First-principles data

When BeHgS2 [No. 122] is calculated with MACE-MPA-0 (machine-learned potential), the elastic stiffness constant C44 is 43.72 GPa, the VRH Poisson's ratio is 0.294, the polycrystalline P-wave velocity is 4.230 km/s, the speed of sound (shear waves, polycrystal) is 2.287 km/s and the Debye temperature from elastic constants is 282.6 K.

When ClGeH3 [No. 36] (at a pressure of 1.5 GPa) is calculated with rev-vdW-DF2, the frequency of the lowest Γ-point optical mode (negative values denote imaginary frequencies) is 56.66 cm-1.

We ran PBEsol on ClHfS2Tl [No. 11] (+3% uniaxial deformation along [010]) (remark: doubtful) and found that its average high-frequency dielectric constant is 6.938 and its directionally averaged long-wavelength refractive index is 2.634.

When HfP2Ru2 [No. 139] is calculated with MACE-MPA-0 (machine-learned potential), the B0 is 220 GPa.

We ran r2SCAN+D3(BJ) on V3S2 [I4/mmm] (remark: without LO-TO splitting) and found that its ω_max(Γ) is 415 cm-1.

We ran mBEEF on Mo2ReSSe5 [No. 8] (remark: doubtful: it includes the strain energy of another functional's geometry) and found that its formation energy from the elements is -0.4 eV atom⁻¹.

We ran MACE-MPA-0 (machine-learned potential) on Cr2MoVN4 [P3m1] (+1.6% biaxial strain in the (0001) plane) and found that its frequency of the lowest Γ-point optical mode (negative values denote imaginary frequencies) is 117.7 cm-1.

When AlAuS2 [No. 166] is calculated with LAK (remark: doubtful: it includes the strain energy of another functional's geometry), the formation energy from the elements is -0.9 eV atom⁻¹.